Simulation summary

PW6B95-D3(BJ)//ωB97X-D3(BJ) gives the reaction of Ir(OH)2F4 with H2O to form Ir(OH)3F3 and HF in the gas phase (remark: the same calculation in ωB97M-V missed its lab check on transition metals' reaction enthalpies; strong spin-orbit coupling is left out) an enthalpy of reaction at 298 K of -24.7 kJ/mol.
PBE0-D3(BJ)//ωB97X-D3(BJ) predicts that the gas-phase ligand exchange MoI4 + BCl3 → MoClI3 + BCl2I (remark: not checked against measurements) has an enthalpy of reaction at 298 K of 36.9 kJ/mol.
PW6B95-D3(BJ)//ωB97X-D3(BJ) predicts that the vapor-phase ligand metathesis of GaF3 with SiCl4 giving GaClF2 and SiCl3F (remark: not checked against measurements) has an enthalpy of reaction at 298 K of -85.7 kJ/mol.
ωB97M-V//ωB97X-D3(BJ) predicts that the gas-phase oxidative addition Mo(C6H6)(CO)2 + SiH2Cl2 → Mo(SiH2Cl)(C6H6)Cl(CO)2 (remark: this method missed its lab check on transition metals' reaction enthalpies; the path may end in a higher isomer of the product) has an enthalpy of reaction at 298 K of -112.3 kJ/mol, a ΔG of reaction at 100 °C and 1 bar of -45.8 kJ/mol, a ΔG of reaction at 200 °C and 1 bar of -27.5 kJ/mol, a ΔG of reaction at 300 °C and 1 bar of -9.4 kJ/mol and a ΔG of reaction at 400 °C and 1 bar of 8.6 kJ/mol.
ωB97M-V//ωB97X-D3(BJ) gives the reaction of TaBr2Cl3 with HCl to form TaBrCl4 and HBr in the gas phase (remark: this method missed its lab check on transition metals' reaction enthalpies) an enthalpy of reaction at 298 K of -3.4 kJ/mol, a ΔG of reaction at 100 °C and 1 bar of -4.3 kJ/mol, a ΔG of reaction at 200 °C and 1 bar of -4.6 kJ/mol, a ΔG of reaction at 300 °C and 1 bar of -4.9 kJ/mol and a ΔG of reaction at 400 °C and 1 bar of -5.3 kJ/mol.
PBE0-D3(BJ)//ωB97X-D3(BJ) gives the gas-phase protolysis Rh(CH2CHCHCH2)Cp + HCl → Rh(CH2CHCHCH2)Cl + CpH (remark: the same calculation in ωB97M-V missed its lab check on transition metals' reaction enthalpies) an enthalpy of reaction at 298 K of 93.4 kJ/mol.
PBE0-D3(BJ)//ωB97X-D3(BJ) gives the bimolecular gas-phase abstraction step NH2 + Al(C2H5)3 → NH3 + Al(C2H4)(C2H5)2 an enthalpy of reaction at 298 K of -90.8 kJ/mol.
ωB97M-V//ωB97X-D3(BJ) gives the gas-phase protolysis Ni(CH2CHCH2)Cp + CH3CH(CH3)OH → Ni(CH3CH(CH3)O)Cp + CH3CHCH2 (remark: this method missed its lab check on transition metals' reaction enthalpies) an enthalpy of reaction at 298 K of 7.8 kJ/mol, a ΔG of reaction at 100 °C and 1 bar of 1.1 kJ/mol, a ΔG of reaction at 200 °C and 1 bar of 0.1 kJ/mol, a ΔG of reaction at 300 °C and 1 bar of -0.7 kJ/mol and a ΔG of reaction at 400 °C and 1 bar of -1.3 kJ/mol.
r²SCAN-D4//ωB97X-D3(BJ) gives the gas-phase reaction Mo(CO)5 + SiF(OH)(OSiH3)2 → MoH(OSiF(OSiH3)2)(CO)5 (second reactant: a molecular model of a silanol beside a fluoride; surface modeled: silica) (remark: not checked against measurements; the path may end in a higher isomer of the product) an enthalpy of reaction at 298 K of -12.9 kJ/mol.
PW6B95-D3(BJ)//ωB97X-D3(BJ) gives the gas-phase ligand exchange Ni(CH2CHCH2)Cp + Ga(CH3)3 → Ni(CH3)Cp + Ga(CH2CHCH2)(CH3)2 (remark: not checked against measurements) an enthalpy of reaction at 298 K of 107.1 kJ/mol.
PW6B95-D3(BJ)//ωB97X-D3(BJ) predicts that the gas-phase ligand exchange Ti(N(CH3)2)4 + SiH2Cl2 → TiH(N(CH3)2)3 + SiHCl2N(CH3)2 (remark: not checked against measurements) has an enthalpy of reaction at 298 K of 18.5 kJ/mol.
r²SCAN-D4//ωB97X-D3(BJ) gives the reaction of PtF6 with CH3OH to form Pt(CH3O)F5 and HF in the gas phase (remark: the same calculation in ωB97M-V missed its lab check on transition metals' reaction enthalpies; a species has a lower, rearranged form; strong spin-orbit coupling is left out) an enthalpy of reaction at 298 K of -124.3 kJ/mol.
ωB97M-V//ωB97X-D3(BJ) gives the reaction of WF4I2 with HI to form WF3I3 and HF in the gas phase (remark: this method missed its lab check on transition metals' reaction enthalpies) an enthalpy of reaction at 298 K of 60.7 kJ/mol, a ΔG of reaction at 100 °C and 1 bar of 57.7 kJ/mol, a ΔG of reaction at 200 °C and 1 bar of 57.2 kJ/mol, a ΔG of reaction at 300 °C and 1 bar of 56.9 kJ/mol and a ΔG of reaction at 400 °C and 1 bar of 56.5 kJ/mol.
CCSD(T)//ωB97X-D3(BJ) predicts that the vapor-phase ligand metathesis of ScBr3 with SiCl4 giving ScBr2Cl and SiBrCl3 (remark: not checked against measurements) has an enthalpy of reaction at 298 K of 8.7 kJ/mol.
PBE0-D3(BJ)//ωB97X-D3(BJ) gives the formation of Ir(N(CH3)2)F5 and Al(N(CH3)2)2F from IrF6 and Al(N(CH3)2)3 via gas-phase ligand exchange (remark: not checked against measurements; spin-contaminated; strong spin-orbit coupling is left out) an enthalpy of reaction at 298 K of -275.0 kJ/mol.
ωB97M-V//ωB97X-D3(BJ) gives the gas-phase ligand exchange Ru(CH3)Cp(CO)2 + SiH3N(CH3)2 → Ru(N(CH3)2)Cp(CO)2 + SiH3CH3 (remark: not checked against measurements) an enthalpy of reaction at 298 K of 64.5 kJ/mol, a ΔG of reaction at 100 °C and 1 bar of 73.2 kJ/mol, a ΔG of reaction at 200 °C and 1 bar of 75.7 kJ/mol, a ΔG of reaction at 300 °C and 1 bar of 78.2 kJ/mol and a ΔG of reaction at 400 °C and 1 bar of 80.7 kJ/mol.
ωB97M-V//ωB97X-D3(BJ) gives the reaction of WO2(OH)Cl with H2O to form WO2(OH)2 and HCl in the gas phase (remark: this method missed its lab check on transition metals' reaction enthalpies) an enthalpy of reaction at 298 K of 15.2 kJ/mol, a ΔG of reaction at 100 °C and 1 bar of 18.9 kJ/mol, a ΔG of reaction at 200 °C and 1 bar of 19.6 kJ/mol, a ΔG of reaction at 300 °C and 1 bar of 20.2 kJ/mol and a ΔG of reaction at 400 °C and 1 bar of 20.7 kJ/mol.
PBE0-D3(BJ)//ωB97X-D3(BJ) predicts that the reaction of AlCl2F with HCl to form AlCl3 and HF in the gas phase has an enthalpy of reaction at 298 K of 19.1 kJ/mol.
ωB97M-V//ωB97X-D3(BJ) predicts that the vapor-phase protolysis InCp + N2H4 → In(NH2NH) + C5H6 has an enthalpy of reaction at 298 K of 109.8 kJ/mol, a ΔG of reaction at 100 °C and 1 bar of 100.9 kJ/mol, a ΔG of reaction at 200 °C and 1 bar of 98.5 kJ/mol, a ΔG of reaction at 300 °C and 1 bar of 96.1 kJ/mol and a ΔG of reaction at 400 °C and 1 bar of 93.7 kJ/mol.
PW6B95-D3(BJ)//ωB97X-D3(BJ) gives the gas-phase protolysis Al(CH3CH(CH3)O)(CH3)Cl + HCl → Al(CH3CH(CH3)O)Cl2 + CH4 an enthalpy of reaction at 298 K of -145.8 kJ/mol.
ωB97M-V//ωB97X-D3(BJ) predicts that the gas-phase oxidative addition of PH3 to RhCl(PF3) to form RhH(PH2)Cl(PF3) (remark: this method missed its lab check on transition metals' reaction enthalpies; a species has a lower, rearranged form) has an enthalpy of reaction at 298 K of -127.0 kJ/mol, a ΔG of reaction at 100 °C and 1 bar of -69.1 kJ/mol, a ΔG of reaction at 200 °C and 1 bar of -53.6 kJ/mol, a ΔG of reaction at 300 °C and 1 bar of -38.3 kJ/mol and a ΔG of reaction at 400 °C and 1 bar of -23.2 kJ/mol.
CCSD(T)//ωB97X-D3(BJ) predicts that the reaction of Ta(CH3O)3(OH)2 with H2O to form Ta(CH3O)2(OH)3 and CH3OH in the gas phase (remark: the same calculation in ωB97M-V missed its lab check on transition metals' reaction enthalpies) has an enthalpy of reaction at 298 K of 12.7 kJ/mol.
PBE0-D3(BJ)//ωB97X-D3(BJ) gives the vapor-phase ligand metathesis of PtH3F3 with SiH4 giving PtH4F2 and SiH3F (remark: not checked against measurements; a species has a lower, rearranged form; strong spin-orbit coupling is left out; a species is a high-lying triplet, not what would really form) an enthalpy of reaction at 298 K of -216.0 kJ/mol.
r²SCAN-D4//ωB97X-D3(BJ) predicts that the reaction of SiH3N(CH3)2 with CH3C(O)OH to form SiH3OC(CH3)(O) and HN(CH3)2 in the gas phase has an enthalpy of reaction at 298 K of -34.7 kJ/mol.
PBE0-D3(BJ)//ωB97X-D3(BJ) gives the gas-phase oxidative addition of CH3CH2I to IrCl(CO)3 to form Ir(C2H5)ClI(CO)3 (remark: the same calculation in ωB97M-V missed its lab check on transition metals' reaction enthalpies) an enthalpy of reaction at 298 K of -48.6 kJ/mol.
r²SCAN+rVV10//PBE0-D3(BJ) predicts that the gas-phase reaction CF2C(OH)CHC(CF3)OH → CF3C(O)CHC(CF2)OH + H (remark: not checked against measurements) has a reaction enthalpy at 298 K of 261.9 kJ/mol.
PW6B95-D3(BJ)//ωB97X-D3(BJ) gives the gas-phase reaction Mo(CO)5 + Si(NH2)4 → MoH(NHSi(NH2)3)(CO)5 (second reactant: a molecular model of an amino group; surface modeled: silicon nitride) (remark: not checked against measurements; the pair has a much lower bound form, so the molecule may stay on the site instead; the path may end in a higher isomer of the product) an enthalpy of reaction at 298 K of 43.1 kJ/mol.
r²SCAN-D4//ωB97X-D3(BJ) gives the gas-phase ligand exchange NiH(tmeda)Cl + SiH4 → NiH2(tmeda) + SiH3Cl (tmeda: tetramethylethylenediamine) (remark: not checked against measurements; a ground state's spin is unsure) an enthalpy of reaction at 298 K of 37.5 kJ/mol.
ωB97M-V//ωB97X-D3(BJ) gives the gas-phase reaction HfCl4 + SiH3OSiOSiH3 → Hf(SiCl(OSiH3)2)Cl3 (second reactant: a molecular model of a twofold Si, which is a silylene; surface modeled: silica) (remark: not checked against measurements; the new group bends back onto the metal, which a surface may not allow) an enthalpy of reaction at 298 K of -42.7 kJ/mol, a ΔG of reaction at 100 °C and 1 bar of 18.8 kJ/mol, a ΔG of reaction at 200 °C and 1 bar of 36.4 kJ/mol, a ΔG of reaction at 300 °C and 1 bar of 54.0 kJ/mol and a ΔG of reaction at 400 °C and 1 bar of 71.5 kJ/mol.
r²SCAN-D4//ωB97X-D3(BJ) gives the reaction of SiI2(CH3)2 with HI to form SiI3CH3 and CH4 in the gas phase an enthalpy of reaction at 298 K of -69.3 kJ/mol.
PBE0-D3(BJ)//ωB97X-D3(BJ) gives the gas-phase abstraction Rh(EtCp)(cod) + OH → Rh(cyclo[C(CHCH3)CHCHCHCH])(cod) + H2O (cod: 1,5-cyclooctadiene) (remark: the same calculation in ωB97M-V missed its lab check on transition metals' reaction enthalpies) an enthalpy of reaction at 298 K of -124.9 kJ/mol.
ωB97M-V//ωB97X-D3(BJ) gives the vapor-phase ligand metathesis of RuOF4 with AlH(CH3)2 giving RuH(O)F3 and Al(CH3)2F (remark: not checked against measurements; a species has a lower, rearranged form) an enthalpy of reaction at 298 K of -237.3 kJ/mol, a ΔG of reaction at 100 °C and 1 bar of -244.4 kJ/mol, a ΔG of reaction at 200 °C and 1 bar of -246.2 kJ/mol, a ΔG of reaction at 300 °C and 1 bar of -248.0 kJ/mol and a ΔG of reaction at 400 °C and 1 bar of -249.7 kJ/mol.